DFT results

crystal	space group	system	theory	remark	result	experiment
tetragonal Th3Ge2	P4/mbm, no. 127	(310)-oriented surface	r2SCAN meta-GGA	-	surface energy σ 1.3 J/m^2	-
Mg2MnGa3	Cmcm	(111) surface	r2SCAN meta-GGA	-	surface energy σ 0.9 J/m^2	-
monoclinic GaCuPd4	C2/m, no. 12	-	r2SCAN meta-GGA	-	magnetic moment 0.0 Bohr magnetons per atom	-
trigonal ordered Mg0.2Hg0.8Te	P3m1, no. 156	-	r2SCAN+rVV10	-	bulk modulus B 42 GPa	-
hexagonal SnSc3N2	P63/mmc, no. 194	(10-10)-oriented surface	r2SCAN+rVV10	-	surface energy σ 1.6 J/m^2	-
tetragonal Mg16OTe8S7	I-4, no. 82	-	HSEsol	-	magnetic moment 0.0 Bohr magnetons per atom	-
Ba6Sb3O2	I4/mmm	-	r2SCAN+rVV10	-	bulk modulus B 37 GPa	-
TlSe-type In0.5Ga0.5Te	-	-	r2SCAN meta-GGA	-	ρ 5.90 g cm⁻³; signed distance to the hull of all other phases (positive above) 103 meV atom⁻¹; E_coh 2.80 eV/atom	-
cubic MgSc2Th	Fm-3m, no. 225	-	r2SCAN meta-GGA	the magnetic order is undecided	magnetic moment 0.4 Bohr magnetons per atom	-
LaAu4In2	I4/mmm	-	r2SCAN meta-GGA	-	volume 21 Å³/atom	-
orthorhombic Ca3C3Cl2	Cmcm, no. 63	(130)-oriented surface	r2SCAN meta-GGA	-	surface energy σ 0.6 J/m^2	-
tetragonal InSrAs	P4/nmm, no. 129	interstitial hydrogen atom	r2SCAN meta-GGA	in a cell of 12 atoms	interstitial hydrogen binding energy -0.09 eV; volume occupied by a single inserted H atom 2.0 Å^3	-
orthorhombic Zr3O3N2	Cmcm, no. 63	-	HSE06 hybrid DFT	-	calculated min. direct gap 4.22 eV	-
trigonal Bi2Cs3I6Cl3	P-3m1, no. 164	-	G0W0 with the Bethe-Salpeter equation (from r2SCAN)	-	calculated optical bandgap at the G0W0/BSE level 3.19 eV; energy of the lowest-lying direct excitonic state at the G₀W₀+BSE level 3.27 eV; calculated exciton binding energy included in the optical gap 0.25 eV	optical gap 2.07 eV
monoclinic CuRhHo2	P21/m, no. 11	-	r2SCAN+rVV10	-	signed spin polarisation of the current (majority +, minority −) 0.00 %; rms group velocity of electrons at the Fermi energy 4.57 10⁵ m/s; minimum directional plasma frequency 3.32 eV; ρλ figure of merit 13.6 10⁻¹⁶ Ω m²; resistivity–mean free path product along the most favorable axis 10.3 10⁻¹⁶ Ω m²; resistivity times electron mean free path along the axis where the product is largest 21.7 10⁻¹⁶ Ω m²	-
HfCo2B2	I4/mmm	(116) surface, no spin	r2SCAN meta-GGA	-	surface energy σ 3.0 J/m^2	-